First-principles data

compound  symmetry  functional  remark  result
Zr3MnPd12  P4/mmm  DFT-r2SCAN  -  modulus of elasticity in shear 82.0 GPa; elastic modulus (E) 213 GPa; Poisson's ratio 0.30; mass density 10.6 g cm⁻³; bulk modulus 177 GPa; universal elastic anisotropy index 0.32
Ca6Ba  C2/m  DFT-r2SCAN  metallic, and in good metals electrons carry most of the heat  bulk modulus divided by modulus of rigidity 1.98; speed of longitudinal sound waves 3.58 km s⁻¹; transverse elastic wave velocity v_t 1.97 km s⁻¹; average speed of sound 2.19 km s⁻¹; Debye temperature (Θ_D) 182 K; minimum lattice contribution to the thermal conductivity 0.33 W m-1 K-1
SnMgCu2Te4  Pmn2_1  r²SCAN+rVV10 shifted to the HSE06 gap  -  long-wavelength index of refraction 3.11; high-frequency dielectric constant ε_∞ 9.68; index of refraction at 589 nm 3.41; optical anisotropy Δn in the long-wavelength limit 0.213; birefringence value (Δn) at λ = 589 nm 0.224; direct absorption onset at α = 1 μm⁻¹ 1.09 eV
TiSrGe3  P6_3/mmc  DFT-r2SCAN  -  μ_Ti 0.07 Bohr magnetons
stannite CdCu2GeSe4  -  DFT-r2SCAN  -  principal EFG component V_zz at the Ge site -0.40 ×10²¹ V/m²; asymmetry parameter η of the Ge EFG tensor 0.00; size of the Ge NMR quadrupolar coupling C_Q 1.91 MHz; highest Ge NQR frequency 0.318 MHz; principal EFG component V_zz at the Se site 27.4 ×10²¹ V/m²; asymmetry parameter η of the Se EFG tensor 0.25
LaLi3P2  P-3m1  DFT-r2SCAN  -  mean atomic volume 17.9 Å3/atom
BiLaF6  Amm2  DFT-r2SCAN  -  n-type DOS effective mass 1.4 m₀; 300 K effective density of conduction-band states N_C 4.3e+19 cm⁻³; energy distance from the lowest conduction band to the next 0.51 eV; m_h 2.4 m₀; valence band DOS mass 5.1 m₀; N_v at 300 K 2.9e+20 cm⁻³
ZrSc2Y  C2/m  DFT-r2SCAN  -  elastic constant C44 20.2 GPa; elastic constant C55 31.7 GPa; elastic constant C66 32.1 GPa; elastic constant C15 6.5 GPa; elastic constant C25 -5.1 GPa; elastic constant C35 -4.9 GPa